{"compound": "LiGa₂F₆", "space_group": "P4₂/mnm", "method": "r²SCAN", "transport spin polarisation Pt (negative for minority spin) [%]": 0.00, "min. plasma freq. over all directions [eV]": 2.42, "max. eigenvalue of the ωp tensor [eV]": 3.18, "ρλ [10⁻¹⁶ Ω m²]": 30.2, "best-axis ρλ product [10⁻¹⁶ Ω m²]": 26.0, "ρλ figure of merit along the least favorable axis [10⁻¹⁶ Ω m²]": 45.0}
{"compound": "Cd₄SiAs₄", "space_group": "I4₁/amd", "method": "r2SCAN+rVV10", "formation energy per atom [eV atom⁻¹]": 0.0}
{"compound": "Al₃BS₆", "space_group": "P6₃", "method": "HSEsol", "theoretical energy band gap [eV]": 3.8}
{"compound": "Na2PtH4", "space_group": "I4/mmm", "system": "carriers: electrons", "method": "a model fitted to full electron-phonon transport (PBEsol, on bands fitted to HSE06's, with spin-orbit coupling)", "optimal orientation-averaged n-type S²σ from a model fitted to full e-ph matrix elements [μW/(cm K²)]": 2.8}